DFT results

Within r2SCAN meta-GGA, CdMoN2 (P6_3mc) (-1% uniaxial deformation along [0001]) is found to have a cell length a of 2.972 angstrom, a unit-cell edge length c of 12.47 angstrom, a calculated density of 8.226 g/cm3, an average nearest-neighbor distance ⟨d_NN⟩ of 2.104 angstrom, a minimum first-shell distance around Mo of 2.078 angstrom and a distance from Mo to its farthest first-shell neighbor of 2.128 angstrom.
Within B3PW91, C10H10AuN2S8 (P-1) is found to have a computed band-gap energy of 0.79 eV.
ZrSnSe2Te2 (P-3m1) (under biaxial strain of +1.5% in the (0001) plane) was studied in r2SCAN+D3(BJ), where its volume per atom equals 29.8 Å³ per atom.
C18H16S2 (P2_1/c) was studied in optB88-vdW (remark: doubtful), where its reciprocal of the direction-averaged inverse hole effective mass equals 2.910 m0.
Within HSE06 hybrid DFT, wurtzstannite Cu2HgGeS4 (biaxially strained by +2.25% in the (010) plane, cell otherwise fixed) is found to have a computed E_g (direct) of 1.141 eV and a mean in-plane stress (negative in compression) of 3.467 GPa. Experimentally, unstrained Cu2HgGeS4 (high-temperature orthorhombic, Pmn21) has a band gap of 1.6 eV.
Mo2Ir (Cmcm) was studied in r2SCAN meta-GGA, where its computed band-gap energy equals 0.00 eV.
Al2SeSCl2 (Pm) (+2.4% uniaxial deformation along [010]) was studied in PBEsol+D3(BJ), where its reciprocal of the direction-averaged inverse hole effective mass equals 1.167 m0, its median optical transition energy equals 7.017 eV, its E_strained − E_unstrained equals 2.589 meV per atom and its uniaxial stress (tension positive) equals 1.627 GPa.
MgIn2 (I4/mmm) was studied in HSE06 hybrid DFT (remark: doubtful: the k-mesh, or the interpolation on it, may be too coarse), where its elastic stiffness c44 equals 3.32 GPa.